Computed values

When a surface Rh atom (bonded to 9 Rh, and to N of the adsorbate; 0.3 Å above the adsorbate-free surface's top heavy atom; one of 3 alike) beside intact adsorbed ZrCp(NMe2)3 on clean Rh(111) surface (adsorbate coverage of 1.01 per nm²) is calculated with r2SCAN on r2SCAN+rVV10 geometries, the net Bader charge of the rhodium atom in the ground state is 0.00 e and the Bader charge on Rh in the core-hole state, including the charge of the hole is -0.09 e.